Computed values

- Pb2ZnMg3S4Se2 (P1): DFT (PBEsol) hole effective mass (harmonic mean over directions) 1.026 m0
- MgCaSrPAs (Cmc21), +3.6% equibiaxial strain in (100): PBEsol+D3(BJ) hole effective mass (harmonic mean over directions) 0.357 m0
- C4H9N5 (C2/c), ε_biax = -1.5% in the (001) plane, all other strains zero: r2SCAN meta-GGA (remark: doubtful) hole effective mass (harmonic mean over directions) 3.516 m0
- Cu5PO4Te (P4/nmm): DFT (PBEsol) hole effective mass (harmonic mean over directions) 0.600 m0
- HfCs2Br5I (I4mm), +2% equibiaxial strain in (110): LAK hole effective mass (harmonic mean over directions) 1.102 m0
- aluminum zirconium titanium oxide Al4ZrTi2O12 (R-3): r2SCAN meta-GGA (remark: doubtful) hole effective mass (harmonic mean over directions) 1.648 m0
- Cd4In2AsPN8 (Pm), on the lattice of Zn4In2AsPN8: r2SCAN meta-GGA (remark: doubtful) hole effective mass (harmonic mean over directions) 1.200 m0
- 4H-ZnS: PBEsol+D3 hole effective mass (harmonic mean over directions) 0.396 m0; vs measured: ZnS (phase not stated): hole mass 0.57 m_e (weighted average)
- GaAlP2Te4Se4 (P1), +1% [100] uniaxial strain: GLLB-SC hole effective mass (harmonic mean over directions) 0.788 m0
- α-Al4SiC4: DFT (PBEsol) hole effective mass (harmonic mean over directions) 1.058 m0
- In4AlP2Sb3 (C2), +3.6% shear strain between [001] and [010]: DFT (PBEsol) (remark: doubtful: the gap is so narrow that the bands may be inverted) hole effective mass (harmonic mean over directions) 0.069 m0
- NbTaSc2N4O2 (Pm): r2SCAN meta-GGA hole effective mass (harmonic mean over directions) 1.138 m0